When BiCsSSe [R3m, rhombohedral] is calculated with PET-OMat-S (machine-learned potential) (remark: without LO-TO splitting), the top zone-centre optical mode is 210 cm-1.
When Ba3Ge2O6Sr [P-3m1, trigonal] is calculated with r2SCAN+rVV10, the formation enthalpy is -2.61 eV per atom.
We ran PBEsol on InTiTe2 [P4/mmm] and found that its total magnetic moment per atom is 0.44 μ_B/atom.
We ran r2SCAN+rVV10 on V2CrS4Se2 [P3m1] (remark: doubtful) and found that its average volume per atom is 19.2 Å3/atom.
When O2ScTl [Ima2, orthorhombic] is calculated with HSE06, the computed lowest direct bandgap is 3.762 eV.
When O4TiV [I-4m2, tetragonal] (biaxially strained by +0.75% in the (001) plane) is calculated with r²SCAN, the total magnetic moment per atom is 0.17 μ_B/atom.
When BrC6F4NO [P2_1, monoclinic] is calculated with rVV10 (remark: without LO-TO splitting), the top zone-centre optical mode is 1575 cm-1.
When BiLi3O4 [I4/mmm, tetragonal] is calculated with SevenNet-0 (machine-learned potential), the bulk modulus is 79 GPa.
We ran r2SCAN-L on Al5AuMoNb [Pmm2, orthorhombic] and found that its average volume per atom is 15.6 Å3/atom.
We ran PBEsol on Ge2HfO8Ti [I-4, tetragonal] (biaxially strained by +1.6% in the (001) plane) and found that its optical transition energy (median) is 6.909 eV, its strain energy E_s is 7.273 meV atom⁻¹ and its mean in-plane normal stress in the tension-positive convention is 7.630 GPa.
When BiCa4ClSe2 [I4/mmm, tetragonal] is calculated with r²SCAN, the computed energy band gap is 1.51 eV.
When CoCuRhW [F-43m, cubic] is calculated with PBEsol (remark: without LO-TO splitting), the top zone-centre optical mode is 235 cm-1.
When B4InN2P3 [R3m, rhombohedral] is calculated with rev-vdW-DF2, the electronic DOS in a window of about ±0.2 eV centered on the Fermi energy is 0.129 states/eV per atom.
When In5P3Sb2 [Imm2] (+4.5% biaxial strain in the (001) plane) is calculated with PBEsol, the strain energy E_s is 23.82 meV atom⁻¹ and the mean in-plane normal stress in the tension-positive convention is 2.812 GPa.
We ran LDA on AsCdP [C2, monoclinic] and found that its average volume per atom is 22.4 Å3/atom.
We ran r2SCAN+rVV10 on Hf2TaTe6 [C2/m, monoclinic] and found that its density is 8.151 g/cm^3, its mean NN distance is 2.840 angstrom, its lattice parameter a is 15.18 angstrom, its b lattice parameter is 3.871 angstrom, its unit cell dimension c is 9.566 angstrom and its interaxial angle β in the conventional cell is 109.2 °.
When Au7Pt2 [P-31m] is calculated with SevenNet-l3i5 (machine-learned potential) (remark: without LO-TO splitting), the top zone-centre optical mode is 124 cm-1.
When HfO4Ta [P4/nmm, tetragonal] (at a pressure of 10 GPa) is calculated with r²SCAN, the computed energy band gap is 0.00 eV.
When Fe5Ni6Pt [Immm, orthorhombic] is calculated with SevenNet-l3i5 (machine-learned potential), the average volume per atom is 11.6 Å3/atom.
When Ag2SbSe4Sn [P2/m, monoclinic] is calculated with r2SCAN+rVV10, the electronic DOS in a window of about ±0.2 eV centered on the Fermi energy is 0.210 states/eV per atom.
When C7H11NO4 [P2_1, monoclinic] (at a pressure of 2 GPa) is calculated with r2SCAN+D3(BJ), the lowest optical phonon frequency at Γ (imaginary shown as negative) is 45.78 cm-1.
When Be4Te5Zn [I-4m2, tetragonal] is calculated with mBEEF, the directionally averaged hole effective mass (harmonic mean) is 0.325 m₀.
We ran Hartree-Fock on AsIn3Te4Zn [P1, triclinic] (P1-ordered, unlike-pair fraction 44%) (remark: doubtful: it includes the strain energy of another functional's geometry) and found that its E − E(P1 order, 50% unlike pairs) is 4.733 meV atom⁻¹.
When Fe4Co3Ni [I4/mmm] is calculated with SOGGA11, the electronic DOS in a window of about ±0.2 eV centered on the Fermi energy is 1.168 states/eV per atom, the spin polarization near the Fermi level is -73.84 % and the largest single-site spin moment (m_max) is 2.596 μB.